Q: What does DD-r2SCAN give for B on C's site next to Ga on Si's site in 4H-SiC (P63mc) (in its lowest form at each charge) (remark: not checked against measurements)?
A: The P_min (q = 0), lowest principal value of the elastic dipole tensor Pij (P > 0 for expansion) is 3.7 eV, the intermediate eigenvalue of the elastic dipole tensor in charge state 0 (positive for lattice expansion) is 17.2 eV and the largest principal value of the elastic dipole tensor in charge state 0 (positive for lattice expansion) is 18.3 eV.